formula & case & functional & remark & vertical IP [eV] & adiabatic ionization potential (cation consists of loosely bound fragments) [eV] & adiabatic electron affinity (anion is a weakly bound complex of fragments) [eV] & vertical electron detachment energy of the weakly bound anionic fragment complex [eV] \\
\hline
gaseous BF3(OMe2) & name: (dimethyl ether)trifluoroboron & B2GP-PLYP-D3(BJ)//ωB97X-D3(BJ) & not checked against measurements & 12.29 & 10.24 & 0.97 & 5.51 \\